According to r2SCAN ΔSCF on r2SCAN+rVV10 geometries, a surface Hf atom (bonded to 4 O and 3 Cl, and to F of the adsorbate; 2.0 Å below the adsorbate-free surface's top heavy atom) beside reacted HF (split into F (on Hf) and H (on Cl)) on chlorinated m-HfO2(-111) with 2.3 terminal Cl per nm² plus 6.9 bridging Cl per nm² (surface concentration Γ = 0.76 nm⁻²) (remark: its lab check passed, but had no case like this; its calibration, in a metal, may not carry over; other products may be lower; less sure for a transition metal in a compound) has a core-level Hf 4f7/2 binding energy (from the vacuum level of the adsorbate-free surface, calibrated to one measured line) of 23.53 eV. According to PBEsol ΔSCF on r2SCAN+rVV10 geometries, a Hf atom (in C16H41HfN4, which has no bond to the surface; bonded to 4 N) of reacted Hf(NEt2)4 (turned into C16H41HfN4 (with H from the slab, with no bond to the surface)) on Ru(0001) slab with H adatoms in threefold fcc sites at full monolayer coverage (surface concentration Γ = 0.63 nm⁻²) (remark: its lab check passed, but had no case like this; its calibration, in a metal, may not carry over; other products may be lower; a charge-transfer final state, so the main line may lie higher; less sure for a transition metal in a compound) has a core-level Hf 4f7/2 binding energy (from the Fermi level, calibrated to one measured line) of 15.74 eV.